First-principles data

At the Tersoff (force field) level, silicon dioxide (space group C2, no. 5) ((001)-plane biaxial strain: +1%) shows a strain energy of 1.274 meV/atom and a half-trace of the in-plane stress tensor (compression negative) of 1.097 GPa.